DFT results

the reaction AlH(CH3)2* + NiCl2* → AlH(CH3)2Cl* + NiCl* on Al-terminated NiAl(100) was studied in harmonic transition-state theory on RPBE//rev-vdW-DF2, where its base-10 logarithm of the per-site forward rate constant in s⁻¹ at 200 °C and unit coverages equals 7.6, its base-10 logarithm of the per-site forward rate constant in s⁻¹ at 300 °C and unit coverages equals 8.5 and its base-10 logarithm of the per-site forward rate constant in s⁻¹ at 400 °C and unit coverages equals 9.0.
the reaction SiH2I2* → SiH2I* + I* on Si-terminated PtSi(011) (axes b < a < c) precovered with 5.1 F per nm² (1.58 nm² cell) was studied in harmonic transition-state theory on rev-vdW-DF2 (remark: this method missed its lab check on clean surfaces' barriers; it may split as it lands; the barrier may be too high, as the path starts above the reactants' lowest state; the surface itself rearranges; the layer rearranges into a higher form than its reference, and a lower one may exist), where its log10(k_f/s⁻¹) at 200 °C equals 1.8, its log10(k_f/s⁻¹) at 300 °C equals 3.8 and its log10(k_f/s⁻¹) at 400 °C equals 5.1.
the dissociation of adsorbed SiH3N(CH3)2 into adsorbed SiH2N(CH3)2 and H on F-covered, Si-terminated tetragonal MoSi2(112) (14.5 F nm⁻²) (cell cross-section 1.24 nm^2) was studied in harmonic transition-state theory on optB88-vdW//rev-vdW-DF2 (remark: the same calculation in rev-vdW-DF2 missed its lab check on clean surfaces' barriers; the surface itself rearranges; the layer has a lower arrangement that the search missed; the barrier may be too high, as the path starts above the reactants' lowest state; the layer rearranges into a higher form than its reference, and a lower one may exist; may include a further rebuilding of the surface; may be too fast, as any rise to the separated fragments isn't counted), where its log10(k_f/s⁻¹) at 200 °C equals -0.6, its log10(k_f/s⁻¹) at 300 °C equals 1.9 and its log10(k_f/s⁻¹) at 400 °C equals 3.7.
the surface reaction Ti(CH3)Cl3* → Ti(CH2)Cl3* + H* on the silicon-terminated (111) face of C54-phase TiSi2 at an initial N(CH3)2 coverage of 3.7 per nm² (cell cross-section 1.36 nm^2) was studied in harmonic transition-state theory on rev-vdW-DF2 (remark: this method missed its lab check on clean surfaces' barriers; the barrier may be far too high, as the path may not begin at the reactant's lowest pose; may be too fast, as any rise to the separated fragments isn't counted), where its log10(k_f/s⁻¹) at 200 °C equals -2.3, its log10(k_f/s⁻¹) at 300 °C equals 0.0, its log10(k_f/s⁻¹) at 400 °C equals 1.6 and its log10 of the reactive uptake coefficient at 300 °C, excluding site blocking by the layer equals -11.6.
Within harmonic transition-state theory on rev-vdW-DF2, the reaction Ru(dmpd)2* → Ru(CH3C(CH)CHC(CH2)CH3)(dmpd)* + H* on Ru(10-15) precovered with 5.9 O per nm² (1.69 nm² cell, dmpd: 2,4-dimethylpentadienyl) (remark: this method missed its lab check on clean surfaces' barriers; the layer rearranges into a higher form than its reference, and a lower one may exist; the search may have missed a lower arrangement of the layer; may be too fast, as any rise to the separated fragments isn't counted) is found to have a log10(k_f/s⁻¹) at 200 °C of 9.7, a log10(k_f/s⁻¹) at 300 °C of 10.3, a log10(k_f/s⁻¹) at 400 °C of 10.7 and a log10 of the reactive uptake coefficient at 300 °C, excluding site blocking by the layer of 0.0.
MoCl4* + Si* → MoCl3* + SiCl* on Mo(321) predosed to 5.4 Si per nm² (cell cross-section 1.11 nm^2) was studied in harmonic transition-state theory on optB88-vdW//rev-vdW-DF2 (remark: the same calculation in rev-vdW-DF2 missed its lab check on clean surfaces' barriers; it may split as it lands; may be too fast, as any rise to the separated fragments isn't counted), where its base-10 logarithm of the per-site forward rate constant in s⁻¹ at 200 °C and unit coverages equals 9.1, its base-10 logarithm of the per-site forward rate constant in s⁻¹ at 300 °C and unit coverages equals 9.7 and its base-10 logarithm of the per-site forward rate constant in s⁻¹ at 400 °C and unit coverages equals 10.1.
the reaction Ti(N(CH3)2)3Cp(NH)* → Ti(N(CH3)2)3(Cp)* + NH* on N/Ti-terminated TiN(100) was studied in harmonic transition-state theory on optB88-vdW//rev-vdW-DF2 (remark: the same calculation in rev-vdW-DF2 missed its lab check on barriers; a much lower path may exist), where its log10(k_f/s⁻¹) at 200 °C equals -3.5, its log10(k_f/s⁻¹) at 300 °C equals 0.0, its log10(k_f/s⁻¹) at 400 °C equals 2.4 and its log10 of the reverse rate coefficient in s⁻¹ per surface site at 300 °C, for unit coverages of the reacting species equals 5.6.
F abstraction from ZrF4* by adsorbed Al(N(CH3)2)3, giving Al(N(CH3)2)3F* and ZrF3*, on D023-structured ZrAl3(110) with Al termination was studied in harmonic transition-state theory on r2SCAN+rVV10//rev-vdW-DF2 (remark: the same calculation in rev-vdW-DF2 missed its lab check on barriers), where its base-10 logarithm of the per-site forward rate constant in s⁻¹ at 200 °C and unit coverages equals -4.2, its base-10 logarithm of the per-site forward rate constant in s⁻¹ at 300 °C and unit coverages equals -1.1, its base-10 logarithm of the per-site forward rate constant in s⁻¹ at 400 °C and unit coverages equals 1.2 and its log10 of the reverse rate coefficient in s⁻¹ per surface site at 300 °C, for unit coverages of the reacting species equals 8.1.
Within harmonic transition-state theory on optB88-vdW//rev-vdW-DF2, the reaction Al(iPr-amd)(C2H5)* → Al(iPr-amd)* + C2H5* on Al-terminated Ni2Al3(10-11) (iPr-amd: N,N'-diisopropylacetamidinate) (remark: the same calculation in rev-vdW-DF2 missed its lab check on barriers; the barrier may be far too high, as the top wasn't joined to the reactant; no saddle, as the path falls straight to the products) is found to have a log10(k_f/s⁻¹) at 200 °C of 4.6, a log10(k_f/s⁻¹) at 300 °C of 6.6, a log10(k_f/s⁻¹) at 400 °C of 7.9 and a log10 of the reverse rate coefficient in s⁻¹ per surface site at 300 °C, for unit coverages of the reacting species of 7.8.
the reaction Ir(MeCp)(cod)* → Ir(cod)* + (MeCp)* on Ir(211) precovered with 1.1 (MeCp) per nm² (1.82 nm² cell, cod: 1,5-cyclooctadiene) was studied in harmonic transition-state theory on rev-vdW-DF2 (remark: this method missed its lab check on clean surfaces' barriers; an adsorbate's ring lies on the surface, and has nearly left its metal; may be too fast, as any rise to the separated fragments isn't counted), where its log10(k_f/s⁻¹) at 200 °C equals 12.1, its log10(k_f/s⁻¹) at 300 °C equals 12.3 and its log10(k_f/s⁻¹) at 400 °C equals 12.3.
Within harmonic transition-state theory on optB88-vdW//rev-vdW-DF2, CH3CH2I* dissociation to CH3CHI* + H* on I/Rh(111) with 5.0 I atoms/nm² (cell cross-section 1.01 nm^2) (remark: the same calculation in rev-vdW-DF2 missed its lab check on clean surfaces' barriers) is found to have a log10(k_f/s⁻¹) at 200 °C of 2.0, a log10(k_f/s⁻¹) at 300 °C of 3.8, a log10(k_f/s⁻¹) at 400 °C of 5.1, a log10 of the reverse rate coefficient in s⁻¹ per surface site at 300 °C, for unit coverages of the reacting species of 6.6 and a log10 of the reactive uptake coefficient at 300 °C, excluding site blocking by the layer of -7.9.
the dissociation of adsorbed Ti(N(CH3)2)4 into adsorbed Ti(N(CH3)2)3 and adsorbed N(CH3)2 on Ti5Si3(0001) with Si/Ti termination was studied in harmonic transition-state theory on optB88-vdW//rev-vdW-DF2 (remark: the same calculation in rev-vdW-DF2 missed its lab check on barriers; the program warned about an electronic state), where its log10(k_f/s⁻¹) at 200 °C equals 4.7, its log10(k_f/s⁻¹) at 300 °C equals 5.9, its log10(k_f/s⁻¹) at 400 °C equals 6.7, its log10 of the reverse rate coefficient in s⁻¹ per surface site at 300 °C, for unit coverages of the reacting species equals -3.8 and its log10 of the probability of reaction per surface impingement from the gas at 300 °C equals 0.0.
Within harmonic transition-state theory on rev-vdW-DF2, the reaction Ru(tmm)(CO)3* → Ru(CO)3* + tmm* on Al-terminated RuAl(100) precovered with 3.1 CH3CH(CH2)CH3 per nm² (1.61 nm² cell, tmm: trimethylenemethane) (remark: this method missed its lab check on clean surfaces' barriers; only an estimate, as no saddle converged; may be too fast, as any rise to the separated fragments isn't counted) is found to have a log10(k_f/s⁻¹) at 200 °C of -17.2, a log10(k_f/s⁻¹) at 300 °C of -12.0, a log10(k_f/s⁻¹) at 400 °C of -8.3 and a log10 of the reactive uptake coefficient at 300 °C, excluding site blocking by the layer of -21.8.
CH2CHCO* → CHCHCO* + H* on Ni(111) was studied in harmonic transition-state theory on optB88-vdW//rev-vdW-DF2 (remark: the same calculation in rev-vdW-DF2 missed its lab check on barriers), where its log10(k_f/s⁻¹) at 200 °C equals 8.9, its log10(k_f/s⁻¹) at 300 °C equals 9.7, its log10(k_f/s⁻¹) at 400 °C equals 10.2 and its log10 of the reverse rate coefficient in s⁻¹ per surface site at 300 °C, for unit coverages of the reacting species equals 7.7.
the reaction Hf(N(CH3)2)4(NH2)* → Hf(N(CH3)2)4* + NH2* on Hf/N-terminated HfN(100) was studied in harmonic transition-state theory on RPBE//rev-vdW-DF2, where its log10(k_f/s⁻¹) at 200 °C equals 3.4, its log10(k_f/s⁻¹) at 300 °C equals 5.2, its log10(k_f/s⁻¹) at 400 °C equals 6.4 and its log10 of the reverse rate coefficient in s⁻¹ per surface site at 300 °C, for unit coverages of the reacting species equals 8.3.
the reaction TaH2(NH3)Cp2* → TaH2Cp2* + NH3* on N-terminated ε-TaN(10-11) was studied in harmonic transition-state theory on optB88-vdW//rev-vdW-DF2 (remark: the same calculation in rev-vdW-DF2 missed its lab check on barriers; an adsorbate's ring lies on the surface, and has nearly left its metal), where its log10(k_f/s⁻¹) at 200 °C equals 8.4, its log10(k_f/s⁻¹) at 300 °C equals 9.6, its log10(k_f/s⁻¹) at 400 °C equals 10.5 and its log10 of the reverse rate coefficient in s⁻¹ per surface site at 300 °C, for unit coverages of the reacting species equals -2.9.
Pt(C2H5)F5* → Pt(C2H4)F5* + H* on Pt(111) was studied in harmonic transition-state theory on optB88-vdW//rev-vdW-DF2 (remark: the same calculation in rev-vdW-DF2 missed its lab check on barriers; further bonds break past the saddle), where its log10(k_f/s⁻¹) at 200 °C equals 1.9, its log10(k_f/s⁻¹) at 300 °C equals 3.7, its log10(k_f/s⁻¹) at 400 °C equals 5.0 and its log10 of the reverse rate coefficient in s⁻¹ per surface site at 300 °C, for unit coverages of the reacting species equals 6.4.
the reaction Co(tmeda)Cl* → Co(tmeda)* + Cl* on Co/Si-terminated CoSi2(110) (tmeda: tetramethylethylenediamine) was studied in harmonic transition-state theory on rev-vdW-DF2 (remark: this method missed its lab check on barriers; only an estimate, as no saddle converged), where its log10(k_f/s⁻¹) at 200 °C equals 11.3, its log10(k_f/s⁻¹) at 300 °C equals 11.5, its log10(k_f/s⁻¹) at 400 °C equals 11.7 and its log10 of the reverse rate coefficient in s⁻¹ per surface site at 300 °C, for unit coverages of the reacting species equals 5.9.
Within harmonic transition-state theory on RPBE//rev-vdW-DF2, the reaction Ni(cyclo[C(CHCH3)CHCHCHCH])* → Ni* + cyclo[C(CHCH3)CHCHCHCH]* on Ni/Si-terminated NiSi(010) (axes b < a < c) (remark: a bond is so stretched that an adsorbate may be little more than its pieces; the barrier may be far too high, as the path may not begin at the reactant's lowest pose; the path may not begin at the reactant's pose) is found to have a log10(k_f/s⁻¹) at 200 °C of 3.9, a log10(k_f/s⁻¹) at 300 °C of 5.4 and a log10(k_f/s⁻¹) at 400 °C of 6.5.
Within harmonic transition-state theory on RPBE//rev-vdW-DF2, the elementary step Al(C2H5)3* → Al(C2H5)2* + C2H5* over the Al termination of Al3Ta(110) in the presence of preadsorbed chlorine (7.2 atoms/nm²) (cell cross-section 1.4 nm^2) (remark: the surface itself rearranges; the layer rearranges into a lower form than its reference; the barrier may be far too high, as the path may not begin at the reactant's lowest pose; counts from the reactant's rearranged layer; the top may be too high, as its layer is in a higher form than the reactant's; may include a further rebuilding of the surface; may be too fast, as any rise to the separated fragments isn't counted; the reactant is unbound in this method, so this means little) is found to have a log10(k_f/s⁻¹) at 200 °C of 5.0, a log10(k_f/s⁻¹) at 300 °C of 6.1 and a log10(k_f/s⁻¹) at 400 °C of 6.9.
Within harmonic transition-state theory on optB88-vdW//rev-vdW-DF2, the reaction Al(CH3)3* → Al(CH3)2* + CH3* on Al-terminated γ-TiAl(110) precovered with 3.7 CH3CH(CH3)O per nm² (cell cross-section 1.37 nm^2) (remark: the same calculation in rev-vdW-DF2 missed its lab check on clean surfaces' barriers; an adsorbed state may be short-lived; it may split as it lands; the layer rearranges into a higher form than its reference, and a lower one may exist; the search may have missed a lower arrangement of the layer; the barrier may be far too high, as the top wasn't joined to the reactant; no saddle, as the path falls straight to the products) is found to have a log10(k_f/s⁻¹) at 200 °C of 3.8, a log10(k_f/s⁻¹) at 300 °C of 4.8 and a log10(k_f/s⁻¹) at 400 °C of 5.5.
the reaction Cu(hfac)2* → Cu(CF3C(O)CC(CF3)O)(hfac)* + H* on Al/Cu-terminated η2-CuAl(001) (axes b < c < a) (hfac: hexafluoroacetylacetonate) was studied in harmonic transition-state theory on r2SCAN+rVV10//rev-vdW-DF2 (remark: the same calculation in rev-vdW-DF2 missed its lab check on barriers; it probably has a faster way to split; only an estimate, as no saddle converged; further bonds break past the saddle), where its log10(k_f/s⁻¹) at 200 °C equals 2.4, its log10(k_f/s⁻¹) at 300 °C equals 4.2, its log10(k_f/s⁻¹) at 400 °C equals 5.6, its log10 of the reverse rate coefficient in s⁻¹ per surface site at 300 °C, for unit coverages of the reacting species equals 2.8 and its log10 of the probability of reaction per surface impingement from the gas at 300 °C equals 0.0.
the surface reaction CO2(a) → CO(a) + O(a) on the Si termination of HfSi(210) (unit cell axes b < c < a) was studied in harmonic transition-state theory on rev-vdW-DF2 (remark: this method missed its lab check on barriers), where its log10(k_f/s⁻¹) at 200 °C equals 4.0, its log10(k_f/s⁻¹) at 300 °C equals 5.7, its log10(k_f/s⁻¹) at 400 °C equals 6.9, its log10 of the reverse rate coefficient in s⁻¹ per surface site at 300 °C, for unit coverages of the reacting species equals -3.9 and its log10 of the probability of reaction per surface impingement from the gas at 300 °C equals 0.0.